Computed values

| Compound | Space group | Case | Theory | Remark | Result |
|---|---|---|---|---|---|
| hexagonal Mg₅Bi (10-10) | P-62m | slab thickness = 9.6 Å | AM05 | doubtful | DOS near EF (about ±0.2 eV) 0.569 states/eV per atom |
| tetragonal Nb₄Ir₅Zn (101) | P4/mmm | slab thickness = 8.5 Å | HSE | - | DOS near EF (about ±0.2 eV) 0.607 states/eV per atom |
| Hf3Co2Cu | P4/mmm | - | HSE | - | DOS near EF (about ±0.2 eV) 0.626 states/eV per atom |
| Au₂Al | - | thin (110)-oriented layer, thickness ~8 Å, Mg replacing the outermost Al atoms | GGA-PBEsol | doubtful | DOS near EF (about ±0.2 eV) 0.299 states/eV per atom |
| WN | Pm-3m | (110) surface, 3.9 Å film | r²SCAN | - | DOS near EF (about ±0.2 eV) 0.705 states/eV per atom |
| Ti3VC2Sb2 | P3m1 | (11-20) surface, 6.4 Å film | r²SCAN | - | DOS near EF (about ±0.2 eV) 0.549 states/eV per atom |
| hexagonal YCoGa (10-10) | P-62m | slab thickness = 6.0 Å | HSE12s | - | DOS near EF (about ±0.2 eV) 0.426 states/eV per atom |
| tetragonal Fe₂Co | I4/mmm | - | GGA-PBEsol | - | DOS near EF (about ±0.2 eV) 0.571 states/eV per atom; average band velocity magnitude at EF 4.333 10⁵ m/s; spin polarization P close to the Fermi level -41.04 %; largest atomic spin magnetic moment 2.618 μ_B |